DFT results

Compound, Space group, System, Theory, Remark, Highest Γ-point phonon frequency [cm-1]
KNaBa2Br6, "R3, No. 146", biaxially strained by +1.5% in the (0001) plane, PBEsol, without LO-TO splitting, 130
NiCoO2, "R-3m, No. 166", biaxially strained by +2.4% in the (0001) plane, MACE-MPA-0 (machine-learned potential), without LO-TO splitting, 595